DFT results

HSE06 on r2SCAN geometries predicts that a Zn atom (bonded to 4 O at 1.96 to 2.02 Å) in amorphous InGaZnO4 with a low mass density of 5.24 g cm⁻³ (defect-free, quenched sample 4) (remark: such values missed their lab check; a learned potential made the glass; the sign means little, as η is near 1) has a ⁶⁷Zn C_Q of 14.2 MHz.